Computed values

ZnInAlTe4 (space group I-4, tetragonal) by DD-r2SCANH with spin-orbit coupling -> calculated band gap 1.8 eV
Ag2Ca(CO3)2 (space group R-3, rhombohedral) by DFT-HSE06 -> calculated band gap 3.3 eV
AuInSiSe4 (space group C2/c, monoclinic) by DFT-HSE06 -> calculated band gap 2.2 eV
BeCN2 (space group I-4m2, tetragonal) by DFT-HSE06 -> calculated band gap 5.0 eV